DFT results

[DFT-LDA] FeCoNi (space group Imm2), (010) surface, 8.7 Å film: magnetic moment = 1.52 Bohr magnetons per atom
[MACE-MPA-0 (machine-learned potential)] α-calcium pentafluoroaluminate (space group C2/c), Ge_Al, 1 out of 4: substitutional energy = 6.07 eV
[DFT (PBEsol)] GaAlO3 (space group P21), N substituting for O (next to 1 Al and 2 Ga), 16.7% N: lattice constant a = 5.744 Å, unit cell dimension b = 5.108 Å, unit cell dimension c = 5.656 Å, average of the 3 shortest interatomic distances from the doping site = 1.888 Å, lattice volume change on a per-atom basis = 3.592 %
[LAK] stannous fluoride (SnF2) (space group Fm-3m), (111) facet, film thickness 16.7 Å: electron affinity (EA) = 2.31 eV
[DFT-LDA] Hf4ZrN5 (space group I4/mmm): density of states N(E) averaged over approximately EF ± 0.4 eV = 0.293 states/eV per atom
[DFT (r2SCAN)] gamma-yttrium disilicate, (010) facet, film thickness 5.4 Å: theoretical minimum direct energy gap = 4.315 eV
[PBE+D3(BJ)] Hf2Se6Ti (space group R-3): volume per atom = 23.0 A^3/atom
[DFT (PBE)] AsB2Sb (space group R3m), Ge_Sb, 1 out of 7: substitutional energy = -0.22 eV
[DFT (PBE)] germanium phosphide (GeP), neutral V_Ge (site 2 of 3) in a sheet, 36 atoms per supercell: out-of-plane distance between the outermost atoms = 4.894 Å, average displacement of first-nearest-neighbor atoms away from the defect site = -0.059 Å, max. displacement of host atoms = 0.329 Å
[DFT (PBEsol)] HgMnSSe (space group P3m1), (11-20) facet, film thickness 6.2 Å: magnetic moment = 1.25 Bohr magnetons per atom
[HSE06@PBE] rock salt barium oxide, Sr_Ba, 1 out of 16: theoretical largest gap near EF = 3.542 eV, theoretical energy separation between the highest filled and lowest empty states = 3.542 eV [observed: undoped BaO (Fm-3m): band gap = 4.2 eV (single crystal)]
[vdW-DF2] GeSiTi (space group C2/c), (001) facet, film thickness 8.6 Å: density of states N(E) averaged over approximately EF ± 0.2 eV = 0.802 states/eV per atom